Simulation summary

## SrSnGeO5 (space group P-1)
r²SCAN+rVV10 results
shear modulus G: 49 GPa
E: 127 GPa

## Y2GaSe (space group P6_3/mmc), (10-12) slab
r²SCAN+rVV10 results
work function: 2.71 eV

## Y4BSe3 (space group Cmmm)
DFT (r2SCAN) results
shear modulus G: 55 GPa
E: 133 GPa

## β-MoTe2
r²SCAN+rVV10 results
net magnetization: 0.00 μB per atom

## La5In3 (space group I4/mcm)
r²SCAN+rVV10, with faces that a learned potential relaxed and DFT didn't results
5 nm particle formation energy from slabs optimized with a machine learning potential rather than DFT: -0.293 eV per atom

## CuGeAsS (space group Pmn2_1)
hybrid DFT (HSE06) results
formation energy: -0.28 eV per atom

## Zn3Ta2O8 (space group C2/c)
DFT (r2SCAN) results
formation energy: -2.44 eV per atom

## Bi4Te5Se (space group Cm)
r²SCAN+rVV10 results
crystal density: 7.57 g/cm^3
formation energy with respect to competing phases: 17 meV/atom
atomization energy per atom: 2.83 eV per atom

## Ti2SnN (space group P6_3/mmc)
DFT (r2SCAN) results
formation energy: -1.16 eV per atom

## Sr2Cu3O5 (space group Cmmm), (111) slab
DFT (r2SCAN) results
IP: 4.38 eV

## Cd8Zn23AuTe32 (space group P-42m)
r²SCAN+rVV10 results
shear modulus G: 17 GPa
E: 47 GPa

## BaMg8Al4 (space group I4/mmm)
revTPSS results
crystal density: 2.52 g/cm^3
electronic DOS g(EF): 0.40 per eV per atom